With DFT-PBEsol, we obtain for AuSi [Cmcm] a formation energy per atom of -0.05 eV per atom.
With r2SCAN+U, we obtain for CoCu2SiO5 [P21] a formation energy per atom of -1.52 eV per atom.